DFT results

Calculations on FeTi2Si2 in C2/m (-3% biaxial strain in the (001) plane) with mBEEF yield a R(589 nm) of 52.87 %, an optical constant n at 589 nm of 3.427, an Im(ñ) at 589 nm of 3.080, an optical constant n at 193 nm of 2.063 and an Im(ñ) at 193 nm of 2.091.
With r2SCAN+rVV10, we obtain for Pd$_{12}$AuSn$_{3}$ in P4/mmm a R(589 nm) of 62.89 %, an optical constant n at 589 nm of 2.788, an Im(ñ) at 589 nm of 3.962, an optical constant n at 193 nm of 1.348 and an Im(ñ) at 193 nm of 1.598.